A (10-11) slab of rhombohedral GeSb2Se2Te2 [R-3m, No. 166] (slab thickness = 7.1 Å) was studied in r2SCAN, where its surface energy equals 0.14 J m⁻².
The (010) surface of GaO [Immm] (4.0 Å film) was studied in r2SCAN, where its surface energy equals 0.50 J m⁻².
Within MACE-MPA-0 (machine-learned potential), the (110) surface of Rh2NiGe [Fm-3m] (6.2 Å film) is found to have a surface energy of 1.54 J m⁻².
The (001) surface of cotunnite-type MnF2 [Pnma] (10.3 Å film) was studied in vdW-DF2 (remark: not the ground state; doubtful: it includes the strain energy of another functional's geometry), where its surface energy equals 0.31 J m⁻².
Within PBEsol, a (001) slab of trirutile MgBi2O6 (slab thickness = 14.7 Å) is found to have a surface energy of 1.65 J m⁻².
Within mBEEF, a (110) slab of cubic La2RuPd [Fm-3m, No. 225] (slab thickness = 5.0 Å) (remark: doubtful: it includes the strain energy of another functional's geometry) is found to have a surface energy of 0.51 J m⁻².
A (110) slab of orthorhombic Ti2V2GaS8 [Imm2, No. 44] (slab thickness = 9.7 Å) was studied in HISS (remark: doubtful: it includes the strain energy of another functional's geometry), where its surface energy equals 0.32 J m⁻².
The (11-20) surface of LuTlS2 [R-3m] (3.9 Å film) was studied in HSE06, where its surface energy equals 0.45 J m⁻².
Within r2SCAN+D3(BJ)-ATM, a (100) slab of tetragonal BaAu2SnSb [I-4m2, No. 119] (slab thickness = 4.7 Å) is found to have a surface energy of 0.69 J m⁻².
A (100) slab of tetragonal ordered Sr0.5Ca0.5CrO4 [I-4m2, No. 119] (slab thickness = 3.7 Å) was studied in HSEsol (remark: doubtful: it includes the strain energy of another functional's geometry), where its surface energy equals 0.33 J m⁻².
A (110) slab of tetragonal Ca3SnSe4 [P4/mmm, No. 123] (slab thickness = 5.9 Å) was studied in r2SCAN, where its surface energy equals 0.35 J m⁻².
The (10-10) surface of Y2Co3Ge [P63/mmc] (9.0 Å film) was studied in PBEsol, where its surface energy equals 1.72 J m⁻².
The (11-20) surface of CsTlTe [P3m1] (12.4 Å film) was studied in PBEsol, where its surface energy equals 0.15 J m⁻².
The (11-20) surface of Li2Nb2Se3S [P3m1] (8.6 Å film) was studied in PBEsol, where its surface energy equals 1.46 J m⁻².
A (001) slab of tetragonal SrNi4P2 [P42/mnm, No. 136] (slab thickness = 8.7 Å) was studied in vdW-DF3-opt2 (remark: doubtful: it includes the strain energy of another functional's geometry), where its surface energy equals 1.58 J m⁻².
Within PBEsol, a (100) slab of tetragonal LaCu2GaGe [P4/nmm, No. 129] (slab thickness = 4.2 Å) is found to have a surface energy of 1.41 J m⁻².
The (010) surface of MoInO4 [Cmmm] (13.6 Å film) was studied in PBEsol (remark: doubtful: the cell isn't fully relaxed), where its surface energy equals 0.56 J m⁻².
Within HSE06, a (100) slab of tetragonal YTi2Ir2 [I4/mmm, No. 139] (slab thickness = 8.4 Å) (remark: doubtful: it includes the strain energy of another functional's geometry) is found to have a surface energy of 1.88 J m⁻².
Within MACE-MPA-0 (machine-learned potential), a (010) slab of monoclinic AgCuAl [P21/m, No. 11] (slab thickness = 4.4 Å) is found to have a surface energy of 0.79 J m⁻².
A (110) slab of tetragonal RuRh2Pd [P4/mmm, No. 123] (slab thickness = 7.6 Å) was studied in optB88-vdW (remark: doubtful: it includes the strain energy of another functional's geometry), where its surface energy equals 2.54 J m⁻².
Within HSE06, a (110) slab of tetragonal MgZr3Co2 [P4/mmm, No. 123] (slab thickness = 8.6 Å) (remark: doubtful: it includes the strain energy of another functional's geometry) is found to have a surface energy of 1.62 J m⁻².
A (10-11) slab of rhombohedral Pd2NiGe4 [R-3m, No. 166] (slab thickness = 9.9 Å) was studied in PBEsol, where its surface energy equals 0.93 J m⁻².
Within r2SCAN+SOC, a (10-10) slab of trigonal Ta3W4Mo2 [P-3m1, No. 164] (slab thickness = 7.8 Å) is found to have a surface energy of 3.46 J m⁻².
A (10-10) slab of hexagonal YbAuIn [P-62m, No. 189] (slab thickness = 20.2 Å) was studied in HSE06 (remark: doubtful: it includes the strain energy of another functional's geometry), where its surface energy equals 0.88 J m⁻².